LDA (VWN) run on ZnPdRhCd [F-43m] finished: density of electronic states g(E) within roughly 0.2 eV on either side of the Fermi level = 0.238 states/eV per atom, mean Fermi velocity ⟨v_F⟩ = 7.556 10⁵ m/s
DFT (PBEsol) run on rock salt InN finished: density of electronic states g(E) within roughly 0.2 eV on either side of the Fermi level = 0.022 states/eV per atom
TASK run on SnMgSi2Sb4 [I-4] finished: density of electronic states g(E) within roughly 0.2 eV on either side of the Fermi level = 0.148 states/eV per atom
DFT (PBEsol) run on PbCoTi2 [F-43m] finished: density of electronic states g(E) within roughly 0.2 eV on either side of the Fermi level = 0.415 states/eV per atom, mean Fermi velocity ⟨v_F⟩ = 1.776 10⁵ m/s, spin polarisation near the Fermi level = 64.90 %, Hill-averaged shear modulus G_H = 37.90 GPa, Young's modulus E in the Hill approximation = 104.0 GPa, C11 = 169.6 GPa
SCAN run on InB2P2Sb [P3m1], at the lattice parameters of GaB2P2Sb finished: density of electronic states g(E) within roughly 0.2 eV on either side of the Fermi level = 0.128 states/eV per atom
HISS run on Al2PdV [P4/mmm] finished: density of electronic states g(E) within roughly 0.2 eV on either side of the Fermi level = 0.585 states/eV per atom, mean Fermi velocity ⟨v_F⟩ = 3.808 10⁵ m/s, C11 = 145.7 GPa, C12 = 232.0 GPa, C13 = 125.1 GPa, C33 = 225.3 GPa
WC run on Sn2NiSrGe [I4mm] finished: density of electronic states g(E) within roughly 0.2 eV on either side of the Fermi level = 0.302 states/eV per atom
DFT (PBEsol) run on Ga2PN [P4/mmm], -2.4% biaxial strain parallel to (001) finished: density of electronic states g(E) within roughly 0.2 eV on either side of the Fermi level = 0.376 states/eV per atom, mean Fermi velocity ⟨v_F⟩ = 5.737 10⁵ m/s, strain energy per atom = 15.01 meV atom⁻¹, average in-plane normal stress (+ tensile, − compressive) = -7.943 GPa
r2SCAN+rVV10 run on AlLa2Si2 [Immm], at the lattice parameters of La2InSi2 finished: density of electronic states g(E) within roughly 0.2 eV on either side of the Fermi level = 0.667 states/eV per atom
HSE06 hybrid DFT run on ordered Hf0.5Ti0.5N [Pmma], at the lattice parameters of HfMoN2 finished: density of electronic states g(E) within roughly 0.2 eV on either side of the Fermi level = 0.303 states/eV per atom
r2SCAN meta-GGA run on Ca3Sr2K [P4/mmm] finished: density of electronic states g(E) within roughly 0.2 eV on either side of the Fermi level = 1.104 states/eV per atom
DFT (PBEsol) run on Mo3Ru3N4 [P4mm], at the lattice parameters of Nb3Mo3N4 finished: density of electronic states g(E) within roughly 0.2 eV on either side of the Fermi level = 0.925 states/eV per atom, spin polarisation near the Fermi level = -10.32 %, maximum local spin moment = 0.415 Bohr magnetons
AM05 run on AlMoB4 [P6/mmm], -2.4% uniaxial strain parallel to [1-100] finished: density of electronic states g(E) within roughly 0.2 eV on either side of the Fermi level = 0.364 states/eV per atom
optB86b-vdW run on PdAuAgIn [I-4m2], -1.2% biaxial strain in the (100) plane finished: density of electronic states g(E) within roughly 0.2 eV on either side of the Fermi level = 0.372 states/eV per atom, mean Fermi velocity ⟨v_F⟩ = 9.739 10⁵ m/s
N12 run on WNb6 [C2/m] finished: density of electronic states g(E) within roughly 0.2 eV on either side of the Fermi level = 1.236 states/eV per atom
optB88-vdW run on Zr3S4Te2 [P3m1], -3% biaxial strain in the (0001) plane finished: density of electronic states g(E) within roughly 0.2 eV on either side of the Fermi level = 0.279 states/eV per atom
HSE12 run on Ga4InN3As2 [R3m] finished: density of electronic states g(E) within roughly 0.2 eV on either side of the Fermi level = 0.070 states/eV per atom
r2SCAN meta-GGA run on Bi2In2CoAg [F222] finished: density of electronic states g(E) within roughly 0.2 eV on either side of the Fermi level = 0.406 states/eV per atom, spin polarisation near the Fermi level = -0.33 %, maximum local spin moment = 1.748 Bohr magnetons
r2SCAN+SOC run on In2AgNb [P4/mmm] finished: density of electronic states g(E) within roughly 0.2 eV on either side of the Fermi level = 0.270 states/eV per atom, mean Fermi velocity ⟨v_F⟩ = 5.900 10⁵ m/s
r2SCAN meta-GGA run on InCuAuHf [F-43m] finished: density of electronic states g(E) within roughly 0.2 eV on either side of the Fermi level = 0.312 states/eV per atom, mean Fermi velocity ⟨v_F⟩ = 7.617 10⁵ m/s, Hill-averaged shear modulus G_H = 35.56 GPa, Young's modulus E in the Hill approximation = 98.45 GPa, C11 = 161.2 GPa, C12 = 131.9 GPa
WC run on Ni6CuNb [Cmmm], at a pressure of 4 GPa finished: density of electronic states g(E) within roughly 0.2 eV on either side of the Fermi level = 1.053 states/eV per atom
DFT-LDA run on BiInCdMg [Pmmm] finished: density of electronic states g(E) within roughly 0.2 eV on either side of the Fermi level = 0.402 states/eV per atom, mean Fermi velocity ⟨v_F⟩ = 9.602 10⁵ m/s
DFT (PBEsol) run on ReB2 [R-3m] finished: density of electronic states g(E) within roughly 0.2 eV on either side of the Fermi level = 0.280 states/eV per atom
LAK run on Pd finished: density of electronic states g(E) within roughly 0.2 eV on either side of the Fermi level = 2.348 states/eV per atom, mean Fermi velocity ⟨v_F⟩ = 2.578 10⁵ m/s, intraband plasma frequency ω_p (isotropic average) = 6.527 eV, orientationally averaged ρλ figure of merit = 5.218 10⁻¹⁶ Ω m² [observed: plasma energy 5.5 eV]
HSE06 hybrid DFT run on Sc2AsN [P4/mmm] finished: density of electronic states g(E) within roughly 0.2 eV on either side of the Fermi level = 0.040 states/eV per atom
DFT-LDA run on NbRu3 [P63/mmc] finished: density of electronic states g(E) within roughly 0.2 eV on either side of the Fermi level = 1.327 states/eV per atom
mBEEF run on Ag3BiTe4 [I4/mmm], on the lattice of In3BiTe4 (remark: doubtful) finished: density of electronic states g(E) within roughly 0.2 eV on either side of the Fermi level = 0.723 states/eV per atom
DFT-LDA run on In2Ni3PdZr2 [P-4m2] finished: density of electronic states g(E) within roughly 0.2 eV on either side of the Fermi level = 0.753 states/eV per atom
r2SCAN+SOC run on YRu2P2 [I4/mmm], +2.25% shear strain between [100] and [001] finished: density of electronic states g(E) within roughly 0.2 eV on either side of the Fermi level = 0.357 states/eV per atom
optPBE-vdW run on NbPt2Se4Te2 [C2/m], on the lattice of VPt2Se4Te2 finished: density of electronic states g(E) within roughly 0.2 eV on either side of the Fermi level = 0.812 states/eV per atom
r2SCAN meta-GGA run on LuC8 [P6/mmm] finished: density of electronic states g(E) within roughly 0.2 eV on either side of the Fermi level = 0.177 states/eV per atom
WC run on CaPb2SbBr2Cl [P4/mmm] finished: density of electronic states g(E) within roughly 0.2 eV on either side of the Fermi level = 0.136 states/eV per atom